{"compound": "Hf4Ir4Co2Ni2AlGa3", "space_group": "Fmm2", "method": "PBEsol+DMFT", "largest lasting moment of a d shell in the paramagnet [μB]": 0.755, "largest instantaneous moment of a d shell [μB]": 1.555, "mass enhancement of the quasiparticles": 1.902}
{"compound": "Ti7Ni3", "space_group": "P6_3mc", "method": "SevenNet-l3i5 (machine-learned potential)", "shear modulus (Hill average) [GPa]": 18.35, "Young's modulus (Hill average) [GPa]": 52.43, "elastic constant C11 [GPa]": 155.0, "elastic constant C12 [GPa]": 118.5, "elastic constant C13 [GPa]": 106.3, "elastic constant C33 [GPa]": 136.4}
{"compound": "Rh3GeBi2", "space_group": "Cmc21", "system": "(100) surface, 17.4 Å film", "method": "HSE06", "work function [eV]": 4.36}
{"compound": "Ag2SnS2Te", "space_group": "Cmc2_1", "system": "(100)-oriented surface, 12.3 Å thick film", "method": "HSE06", "calculated smallest direct gap [eV]": 1.990}
{"compound": "Y2ScGa6", "space_group": "P6/mmm", "system": "(10-10)-oriented surface, 6.3 Å thick film", "method": "PBEsol", "work function [eV]": 4.30}
{"compound": "Sr2PbF6", "space_group": "Immm", "method": "PET-MAD-S 1.6 (machine-learned potential)", "bulk modulus [GPa]": 74}
{"compound": "ScInZnSe3", "space_group": "P2_1/m", "system": "(010)-oriented surface, 7.7 Å thick film", "method": "r²SCAN", "ionization potential [eV]": 5.06}
{"compound": "BaRh3Ge2", "space_group": "Imma", "system": "substitutional arsenic on the germanium site (As_Ge), substituted fraction x = 1/12", "method": "r²SCAN", "density of states within about 0.4 eV of the Fermi level [states/eV per atom]": 0.362}